Calculated properties

crystal; symmetry; system; method; remark; result
GaLu3O6; Cmc21; at 12 GPa; HSE; -; computed lowest direct band-gap energy E_dir 5.459 eV
Sc4PAsBi2; P2/m; at 1.5 GPa; HSE; -; computed energy gap 0.00 eV
K2SrSnTe4; I-42m; +0.75% uniaxial strain along [100]; r²SCAN; -; volume per atom 37.4 Å^3/atom
Cd2Sr2SiGe; P4mm; -; LDA; -; formation energy per atom -0.51 eV/atom
Ga4N3P; Pm; on the lattice of Al4N3P; PET-MAD-S 1.6+D3(BJ) (machine-learned potential); -; lowest ω_opt(Γ) (< 0 if imaginary) 104.7 cm-1
V3HfN4; Pmm2; -; HSE; doubtful: it includes the strain energy of another functional's geometry; formation energy per atom -1.21 eV/atom
MoPtAl2; P4/mmm; -2% biaxial strain in the (001) plane; PET-MAD-S 1.6 (machine-learned potential); -; "strain energy 11.77 meV per atom; average of the two in-plane principal stresses (tension taken as positive) -7.065 GPa"
In2Tl2Br5Cl; P1; -; PET-OMAD-S (machine-learned potential); -; volume per atom 34.5 Å^3/atom
delta-SnAu; -; -0.5% uniaxial strain along [0001]; PET-MAD-S 1.6 (machine-learned potential); without LO-TO splitting; top zone-centre optical mode 163 cm-1
TlAgSe; Pnma; -2.4% biaxial strain in the (010) plane, other dimensions held; r²SCAN; -; "strain energy 8.943 meV per atom; average of the two in-plane principal stresses (tension taken as positive) -2.584 GPa"
SnHfZr; P4/nmm; -; GGA-PBEsol; -; intrinsic resistivity at 300 K 42.0 μΩ-cm
Be3HgTe4; Amm2; -; HSE; -; computed lowest direct band-gap energy E_dir 1.653 eV
W5Ta4; P-3m1; -; HISS; -; computed energy gap 0.00 eV
WSnO5; Amm2; -; TPSS; doubtful: it includes the strain energy of another functional's geometry; formation energy per atom -1.78 eV/atom
RuFe2Nb9; C2/m; -; r2SCAN+SOC; -; computed energy gap 0.00 eV
LaPO3; R3m; -; PBEsol+D3(BJ); -; computed energy gap 3.22 eV